Simulation summary

At the BEEF-vdW on rescaled rev-vdW-DF2 geometries level, Ru substituted for a single top-layer Si atom at the Si/Ti-terminated (131) face of C54-structured TiSi2 (axes a < b < c) (remark: the same calculation in rev-vdW-DF2 missed its lab check on pure metals) shows a substitution energy (Ru taken from solid Ru, Si returned to solid Si) of 0.89 eV and a segregation energy (from the like site 4.6 Å deep, negative if this site is favored) of -0.49 eV.
At the r2SCAN level, a Ga atom (bonded to 5 O at 1.83 to 2.25 Å) in Ga2O3 in the amorphous phase (defect-free, quenched sample 5) (remark: such values missed their lab check; a learned potential made the glass) shows a quadrupole coupling C_Q of ⁷¹Ga of -19.6 MHz and a field-gradient asymmetry η of 0.25.
According to r2SCAN on r2SCAN+rVV10 geometries, a free-standing (101) slab of polar orthorhombic (Pca21) Hf0.5Zr0.5O2 with 8 cation layers (polar axis c, Hf and Zr in alternate planes, with 3 HCl taken up on each face per 37 Å² cell) (remark: not checked against measurements; it may have no barrier to the lower form; sensitive to the arrangement of H; only metastable) has a vacuum level at the polarization's positive face minus that at its negative face of -0.50 eV.
According to CCSD(T)//ωB97X-D3(BJ), the gas-phase dissociative ionization e⁻ + Hf(OMe)4 → Hf(OMe)3 + OCH3⁺ (rearranged) + 2 e⁻ (remark: not checked against measurements) has a thermochemical threshold energy at 0 K of 12.30 eV.
At the DD-PBE0 on HSE06 geometries level, a silicon substitutional on aluminum next to a zinc substitutional on aluminum (SiAl–ZnAl) in sapphire (Al2O3) (charge +1, spin 1/2, about C1 symmetry, nucleus: Si with 6 O at 1.73 to 1.88 Å, part of the defect, 3.23 Å from the atom with the most spin) shows a net spin on the atom (in its Voronoi cell) of 0.000 electrons.
According to PBEsol, the band of the free S-H stretch of weakly hydrogen-bonded SH2 bonded to Zn (one mode per cell) at the reacting site after the step S-H* + HfCl4 → S-HfCl3* + HCl on sphalerite-type ZnS(110) with a 2:1 mix of molecular and dissociated (SH + H) H2S, totaling one molecule per surface Zn (1.2 nm² cell) (remark: not checked against measurements; the product may have lower forms; rough, from few k-points) has an infrared intensity (per cell, summed over both in-plane directions) of 8.4 km/mol.
According to r2SCAN, Cu_i at the 90° As-core Shockley partial in cubic AlAs in F-43m, #216 (Burgers vector 1/6⟨112⟩, line along ⟨110⟩, glide plane (111), core structure: glide set, with the double-period reconstruction, one defect per 16.1 Å of line) (remark: not checked against measurements) has a transition level above the bulk valence band (+1/-1, in the bulk) of 1.80 eV.
According to HSE06-D3(BJ)//r2SCAN+rVV10, the reaction O-TaCl4* + H2O → O-TaCl3(OH)* + HCl (co-reactant's ligand exchange; following O-H* + TaCl5 → O-TaCl4* + HCl; the grafted Ta is bonded to two O of the surface) on hydroxylated monoclinic HfO2(001), with 7.6 bridging OH per nm² (1.06 nm² cell) (remark: r2SCAN+rVV10 missed its lab check on barriers; a higher saddle may lie on the way; the barrier may be largely the molecule's release from another site) has an activation barrier (from the adsorbed state) of 1.17 eV, a transition-state energy (relative to the separated reactants) of 0.03 eV and a reverse barrier (from an intermediate) of 0.42 eV.
According to r2SCAN + transition-state theory with a kT/h prefactor, a Si dangling bond (backed by three Si, a centre of the Pb family) near the interface of SiO2 on biaxially strained Si0.75Ge0.25(110) (in-plane lattice constant of Si) (0.7 Å into the Si0.75Ge0.25 from interface 2, total charge -1, reaction: Si-H + H in a bond of the channel → bare Si + H2) (remark: one path at one site in one model; the bonds that change differ from those named; a lower spin state wasn't relaxed; the same calculation in HSE06 missed its lab check) has a log10 of the zero-point-corrected forward rate per second (at 125 °C) of 2.3, a log10 of the zero-point-corrected forward rate per second (at 400 °C) of 6.9, a log10 of the zero-point-corrected reverse rate per second (at 125 °C) of -0.4 and a log10 of the zero-point-corrected reverse rate per second (at 400 °C) of 5.3.
At the r2SCAN level, an In atom (bonded to 5 O; to 6 O without the defect; 2.33 Å from the defect) at an O vacancy (charge +2; the missing O was bonded to 2 In and 2 Zn; nearest metals Zn at 2.3 Å, In at 2.3 Å, In at 2.3 Å, Zn at 2.8 Å and Zn at 3.2 Å) in non-crystalline In–Ga–Zn oxide with [In]:[Ga]:[Zn] = 1:1:2 (remark: not checked against measurements; a learned potential made the glass; without the cell's charged background, about 0.2 eV higher per unit of positive charge; with the core hole its sign may differ) shows an initial-state In 1s binding-energy shift (relative to its element's mean in the defect-free film) of 0.26 eV and an initial-state In 1s binding-energy shift (relative to the same atom without the defect) of 0.83 eV.
According to r2SCAN, Si-substituted AlAs (F-43m, Al-site dopant fraction 6.25%, dopant concentration 1.4×10²¹ cm⁻³) (periodic array of neutral dopants, at the undoped r2SCAN lattice, no spin-orbit coupling) (remark: not checked against measurements) has a calculated band gap of the undoped host of 1.807 eV.
At the HSE06 level, Li on B's site in zinc-blende BP in F-43m shows a distance from the Li atom to its nearest neighbour, B (charge +1) of 2.12 Å, a displacement of the Li atom from the lattice site (charge +1) of 1.63 Å, a distance from the Li atom to its nearest neighbour, P (charge 0) of 2.09 Å and a displacement of the Li atom from the lattice site (charge 0) of 0.03 Å.
According to r2SCAN+rVV10, the etch step (*Si)SiCl3 + Cl(g) → *Si• + SiCl4(g) (Cl• breaking the last Si-Si back bond; once the site has reacted with 2 HCl) on H-terminated Si(100)-(2×1), one H per dimer atom (1.18 nm² cell) (remark: this method missed its lab check on barriers; a barrierless path may exist; semilocal DFT tends to lower or remove radicals' barriers; the path was followed in a higher electronic state) has an activation barrier (from the adsorbed state) of 0.27 eV and a reverse barrier (from the adsorbed products) of 2.59 eV.
At the r2SCAN-D4//ωB97X-D3(BJ) level, the gas-phase ligand-exchange reaction GaF3 + SiCl(CH3)3 → GaClF2 + SiF(CH3)3 (remark: not checked against measurements) shows an activation enthalpy at 298 K (from separated reactants, singlet path) of -38.5 kJ/mol.
According to r2SCAN, tetragonal (P42/nmc) ZrO2 with Sc on 12.5% of the cation sites and compensating vacancies on 3.12% of the O sites (clamped to the polar phase's (001) plane at 0% biaxial strain, in its own lowest orientation, one quasi-random Zr28Sc4O62 cell) (remark: not checked against measurements) has a calculated band gap (counting any defect levels) of 4.5 eV.
At the r2SCAN+rVV10 + transition-state theory with a kT/h prefactor level, an O vacancy near the interface of nitrided SiO2 on the polar faces of 4H-SiC (2.1 Å into the amorphous SiO2 from interface 1, the Si face, (0001), of 4H-SiC against nitrided SiO2, total charge 0, reaction: Si-Si + H2O → Si-OH + H-Si) (remark: one path at one site in one model; not checked against measurements) shows a log10 of the zero-point-corrected forward rate per second (at 125 °C) of 4.5, a log10 of the zero-point-corrected forward rate per second (at 400 °C) of 8.1, a log10 of the zero-point-corrected reverse rate per second (at 125 °C) of -19.7 and a log10 of the zero-point-corrected reverse rate per second (at 400 °C) of -6.2.
At the r2SCAN molecular dynamics level, the recoil ejection of InBr from the surface of a-InGaZnO4 with OH (reconstructed), OH → Br at 6.9 nm⁻² (kick along the outward normal to the group InBr as a whole, which has 3 In-O and 2 In-Br bonds to the surface and whose In lies 1.83 Å below the highest atom, 1.16 nm² cell at 0 K, one trajectory after a recoil of 8.896 eV, the departing fragment being the kicked atoms with any ligands that hung on them, less any that have broken away) (remark: a learned potential made the glass) shows a kinetic energy of the departing fragment along the normal (at 20.04 fs) of 7.68 eV, a kinetic energy of the departing fragment along the normal (at 38.04 fs) of 6.12 eV, a kinetic energy of the departing fragment along the normal (at 59.04 fs) of 4.56 eV, a kinetic energy of the departing fragment along the normal (at 83.04 fs) of 3.27 eV, a kinetic energy of the departing fragment along the normal (at 116.04 fs) of 2.20 eV and a kinetic energy of the departing fragment along the normal (at 152.04 fs) of 1.52 eV.
At the HISS level, an H interstitial near the interface of pseudomorphic Al0.5Ga0.5N with GaN(0001) (5.3 Å into the GaN from interface 1, the Ga face, (0001), of GaN against Al0.5Ga0.5N, bonded to 1 N at charge +1, bonded to 3 Ga at charge -1, Fermi level at the VBM of GaN, against H2 molecules) (remark: one site in one model; its depth differs with its charge; not checked against measurements) shows a formation energy (charge +1) of -1.21 eV.
According to r2SCAN+rVV10, the etch step *Ru + *F → RuF(g) (the Ru is an adatom, and takes F from the terrace) on RuAl(110) with 1.0 F per nm² on its terrace (1.00 nm² cell) (remark: not checked against measurements; its electronic state is in doubt; r2SCAN+rVV10's magnetism here may be an artefact; the open-shell product is less sure) has a desorption energy of the gaseous product of 5.61 eV.
At the r2SCAN molecular dynamics level, one impact of a neutral 35 eV Ar atom on Cl-covered Si0.5Ge0.5(100)(2×1) (two Cl per dimer, one on each atom) (incident along the normal, aimed at a point 0.1 Å from the middle of the widest gap between the top atoms, on a line that passes 1.85 Å from Ge 1.2 Å below the top and 0.23 Å from Ge 2.5 Å below the top, slab at 0 K, depths below the host's highest atom, negative above it) (remark: one trajectory, not a mean) shows a kinetic energy of the projectile (at 31.3 fs) of 33.78 eV, a kinetic energy of the projectile (at 36.4 fs) of 31.28 eV, a kinetic energy of the projectile (at 48.8 fs) of 5.03 eV, a kinetic energy of the projectile (at 51.6 fs) of 0.38 eV, a kinetic energy of the projectile (at 108.8 fs) of 2.89 eV and a kinetic energy of the projectile (at 180.2 fs) of 2.75 eV.
At the rev-vdW-DF2 level, the reaction Si2Cl6* → 2 SiCl3* on Si-terminated IrSi(011) (axes b < a < c) precovered with 19.1 Ir per nm² (1.57 nm² cell) (remark: this method missed its lab check on clean surfaces' barriers; DFT didn't follow the whole path; the saddle is mainly another motion than the bond's breaking) shows an energy of the transition state relative to the gas-phase reactant of -0.20 eV.
According to r2SCAN, an In vacancy near the interface of pseudomorphic In0.5Ga0.5As on InP(001) (3.7 Å into the InP from interface 1, at a site bonded to 4 P, Fermi level at the VBM of In0.5Ga0.5As, against tetragonal In) (remark: one site in one model; not checked against measurements) has a formation energy (charge -2) of 4.40 eV and a formation energy (charge -3) of 4.70 eV.
According to r2SCAN ΔSCF on r2SCAN+rVV10 geometries, an N atom (bonded to 2 C and Hf; one of 2 alike) of intact adsorbed HfCp(NMe2)3 on clean Al(111) surface (coverage 0.91 per nm²) (remark: its lab check passed, but had no case like this; the hole is probably overscreened in this small cell; a charge-transfer final state, so the main line may lie higher) has a core-level N 1s binding energy (from the Fermi level, calibrated to one measured line) of 399.39 eV.
At the r2SCAN+rVV10 level, AlN in the flat-layer P6_3/mmc-type hexagonal structure (planarity imposed), with Li on 2.08% and Si on 4.17% of cation sites (stress-free, one quasi-random Al45Si2LiN48 cell) (remark: not checked against measurements) shows a lattice constant a of 3.284 Å and a lattice constant c of 4.131 Å.
According to r2SCAN, hexagonal OZn in P6_3mc, #186 (wurtzite structure, in biaxial tension in (11-20), equal strains in the plane, free along its normal) has a mean in-plane true stress (at 15% biaxial strain) of 18.0 GPa and a mean in-plane true stress (at 16% biaxial strain) of 18.7 GPa.
According to DD-r2SCAN, a chlorine substitutional on oxygen next to a magnesium substitutional on zirconium (ClO–MgZr) in m-O2Zr (in its lowest form at each charge) (remark: not checked against measurements) has a transition level above valence band (-1/-2) of 5.66 eV, a pressure coefficient of the transition level's height above the valence band (-1/-2) of 21 meV/GPa and a pressure coefficient of the transition level's depth below the conduction band (-1/-2) of -19 meV/GPa.
At the r2SCAN level, an O atom (bonded to 3 Ga; 3.66 Å from the defect) at interstitial H (charge -1; as a hydroxyl; nearest metals Ga at 2.3 Å, Ga at 2.6 Å, Ga at 2.7 Å, Zn at 3.0 Å and Ga at 3.2 Å) in Ga-Zn-O in the amorphous phase (Ga:Zn at. ratio 5:1) (remark: not checked against measurements; a learned potential made the glass; metals trap two of the electrons; includes a lasting rearrangement of the glass; without the cell's charged background, about 0.2 eV higher per unit of positive charge; with the core hole its sign may differ) shows an initial-state O 1s binding-energy shift (relative to its element's mean in the defect-free film) of -0.23 eV and an initial-state O 1s binding-energy shift (relative to the same atom without the defect) of 0.26 eV.
According to optB88-vdW//rev-vdW-DF2, Al(CH3CH(CH2)CH3)(hfac) adsorbed on Al/Cu-terminated η2-CuAl(001) (axes b < c < a) (hfac: hexafluoroacetylacetonate) (remark: the same calculation in rev-vdW-DF2 missed its lab check) has a formation energy (against Al(s), CH4(g), H2O(g), HF(g) and H2(g)) of 6.76 eV.
At the TASK level, interstitial O near the Al2O3–In0.5Ga0.5As(001) interface (As-terminated In0.5Ga0.5As) (0.4 Å into the In0.5Ga0.5As from interface 1, the upper As-terminated (001) face of In0.5Ga0.5As against Al2O3, bonded to 3 Al at charge 0, bonded to 3 Al at charge -2) (remark: one site in one model; the defect moves or rebonds away from this site; its depth differs with its charge; the same calculation in HSE06 missed its lab check) shows a transition level above valence band of In0.5Ga0.5As (-1/-2) of 0.46 eV.
According to PBEsol, the band of the O-H stretch of weakly hydrogen-bonded OH bonded to Si (the lower in wavenumber of 2 such; one mode per cell) at the reacting site after the step Hf-O-H* + AlMe3 → Hf-O-AlMe2* + CH4 (earlier: HfCl4 binds at O-H and loses Cl as HCl, then H2O replaces the grafted group's Cl with OH, releasing HCl (three times)) on Q³ α-cristobalite SiO2(101) surface (4.9 SiOH nm⁻²) (1.6 nm² cell) (remark: not checked against measurements; the product may have lower forms; rough, from few k-points) has an infrared intensity (per cell, summed over both in-plane directions) of 510 km/mol.
At the transition-state theory on r2SCAN+rVV10 level, the reaction Si-O + NH3 → Si-NH2 + H-O of one molecule with one Si-O bond in TiSi2O6 glass (at one 1.61 Å bond picked for a low product, with the attacked Si bonded to 4 O, and the leaving O to 1 Si and 1 Ti at an angle of 159° to the bond) (remark: not checked against measurements; a learned potential made the glass; other bonds change too; may be several orders of magnitude too high; the search is unsure in glasses with a metal; the highest of 3 saddles; rough, as the saddle's unstable mode wasn't resolved; no tunnelling or back reaction) shows a log10 of the rate constant in s⁻¹ (once the molecule is beside the bond, 25 °C) of 3.5.
At the r2SCAN ΔSCF on r2SCAN+rVV10 geometries level, a surface O atom (bonded to 2 Ti, and to Si of the adsorbate; 0.1 Å above the adsorbate-free surface's top heavy atom) beside reacted SiH2Cl2 (split into ClH2Si (on O and Ti) and Cl (on Ti)) on bare anatase TiO2(101) (coverage 0.86 per nm²) (remark: its lab check passed, but had no case like this; other products may be lower) shows a core-level O 1s binding energy (from the vacuum level of the adsorbate-free surface, calibrated to one measured line) of 536.67 eV, a core-level O 1s binding-energy shift (relative to the substrate's own line) of 1.09 eV, an initial-state part of the O 1s shift (relative to the substrate's own line) of 0.20 eV and a final-state (screening) part of the O 1s shift (relative to the substrate's own line) of 0.89 eV.